First-principles data

When tetragonal AgCuIn₂S₄ in #82 is calculated with DFT-HSE06, the calculated smallest direct band-gap energy Eg,dir is 1.28 eV and the calculated energy gap including spin-orbit interaction is 1.27 eV.